DFT results

Sc2Fe3Ir [R-3m], neutral Sc vacancy, 24-atom cell | HSE | mean density of states in a window of roughly ±0.4 eV centred on EF 0.447 states/eV per atom | spin polarization ratio near the Fermi energy -38.76 % | total spin moment ms of the cell 29.67 μB | highest spin magnetic moment among all atomic sites 3.120 μB
Co3ZrSi2 [C2/m], neutral H interstitial defect (H(i)), 36-atom simulation cell | HISS | mean density of states in a window of roughly ±0.4 eV centred on EF 0.295 states/eV per atom
VMoS4, Cl replacing S (Cl(S)) (next to 2 Mo and 1 V) in a sheet, sublattice concentration 1/24 | GGA-PBEsol | mean density of states in a window of roughly ±0.4 eV centred on EF 0.485 states/eV per atom
Ga6Ni4Ba [P-6m2], neutral H interstitial defect (H(i)), 33-atom simulation cell | r2SCAN+rVV10 | mean density of states in a window of roughly ±0.4 eV centred on EF 0.374 states/eV per atom
GaMnGe [P4/nmm], Al replacing Ga (Al(Ga)), sublattice concentration 1/8 | GGA-PBEsol | mean density of states in a window of roughly ±0.4 eV centred on EF 0.582 states/eV per atom | spin polarization ratio near the Fermi energy -40.00 % | total spin moment ms of the cell 13.69 μB | highest spin magnetic moment among all atomic sites 1.837 μB
η-carbide Cr3Nb3C, Ta replacing Nb (Ta(Nb)), sublattice concentration 1/12 | HSE03 (remark: doubtful: the average over energy may be far from the value at the Fermi level itself, and can even change the other way) | mean density of states in a window of roughly ±0.4 eV centred on EF 0.425 states/eV per atom
Ni5Nb [F-43m] | GGA-PBEsol | mean density of states in a window of roughly ±0.4 eV centred on EF 0.973 states/eV per atom
AlPd2Sr [P6_3/mmc], neutral missing Al atom (v(Al)), 32-atom simulation cell | GGA-PBEsol | mean density of states in a window of roughly ±0.4 eV centred on EF 0.431 states/eV per atom
CaY2AlO [P4/mmm], neutral Y-on-Al antisite, 30-atom cell | HSE | mean density of states in a window of roughly ±0.4 eV centred on EF 0.494 states/eV per atom
FeGeOS [P212121] | HSE | mean density of states in a window of roughly ±0.4 eV centred on EF 0.082 states/eV per atom | spin polarization ratio near the Fermi energy 94.16 % | highest spin magnetic moment among all atomic sites 2.029 μB
VSnS4 [P21/c] | PBEsol+SOC | mean density of states in a window of roughly ±0.4 eV centred on EF 0.497 states/eV per atom | highest spin magnetic moment among all atomic sites 1.223 μB | maximum absolute local orbital moment 0.021 μB
AlZnPdTi [F-43m], neutral missing Al atom (v(Al)), 32-atom simulation cell | r2SCAN+SOC | mean density of states in a window of roughly ±0.4 eV centred on EF 0.410 states/eV per atom
HfTa3C4 [Cmmm], neutral C vacancy (next to 1 Hf and 5 Ta), 32-atom cell | optB88-vdW | mean density of states in a window of roughly ±0.4 eV centred on EF 0.281 states/eV per atom
GeNb2SiSb2 [P-4m2], neutral Ge interstitial, 24-atom cell | TM | mean density of states in a window of roughly ±0.4 eV centred on EF 0.409 states/eV per atom
AlInPSb [P3m1], neutral Sb-on-In antisite (Sb(In)), 36-atom simulation cell | GGA-PBEsol | mean density of states in a window of roughly ±0.4 eV centred on EF 0.160 states/eV per atom
Sc6AsP2Sb3 [C2/m], neutral Sb-on-P antisite, 36-atom cell | DFT-LDA | mean density of states in a window of roughly ±0.4 eV centred on EF 0.252 states/eV per atom